HSE06 run on CsKSr2STe2 (space group Cm) finished: calculated band gap = 2.67 eV
PBEsol run on V3Pd6Cu2Ag (space group Cmmm) finished: formation energy = -0.18 eV per atom
r2SCAN run on Mg5ZnGa6 (space group Immm) finished: lattice constant a = 4.196 Å, lattice constant b = 8.116 Å, lattice constant c = 12.66 Å, density = 4.663 g/cm³, mean distance to the nearest neighbour = 2.887 Å, shortest distance between two atoms = 2.846 Å
HSE06 run on HfIr5Al4 (space group P4/mmm), Ru substituting for Ir (Ru_Ir) (13-fold site), 1 in 20 finished: density of states within about 0.4 eV of the Fermi level = 0.143 states/eV per atom
HSE06 run on ordered GaP0.625As0.375 (space group P1), Sb substituting for As (Sb_As) (site 3 of 3), 1 in 6 finished: calculated widest gap near the Fermi level = 1.816 eV, calculated gap between filled and empty levels = 1.816 eV
r2SCAN run on SrPt3Si2 (space group P63/mmc), (10-10) surface, 3.6 Å film finished: mean distance to the nearest neighbour = 2.472 Å, distance between the film's outermost nuclei = 2.477 Å, shortest distance between two atoms = 2.332 Å
mBEEF run on (010) ordered In0.4Al0.6P0.8Sb0.2 surface (space group Cm), 8.2 Å film finished: electron affinity = 4.14 eV
r2SCAN run on TiNb3C2As2 (space group P3m1) finished: formation energy = -0.87 eV per atom
HISS run on NbVI6 (space group P-31m), neutral interstitial Cu atom (Cu_i), 24-atom cell finished: largest spin moment on one atom = 2.715 μB
r2SCAN run on double perovskite Sr2AlTaO6, Rh substituting for Ta (Rh_Ta), 1 in 4 (remark: doubtful: the run may have ended in a false, metastable or unconverged electronic or spin state) finished: substitution energy = 9.69 eV
LDA run on (001) Zr4CuSe4S4 surface (space group F-43m), 5.2 Å film (remark: doubtful: it includes the strain energy of another functional's geometry) finished: surface energy = 0.62 J/m²
PBEsol run on CoPt (space group I41/amd) finished: lattice constant a = 3.715 Å, lattice constant c = 7.514 Å, density = 16.27 g/cm³, mean distance to the nearest neighbour = 2.627 Å, shortest distance between two atoms = 2.627 Å [experiment: CoPt (P4/mmm): density = 15.5 g/cm³ (permanent magnet grade)]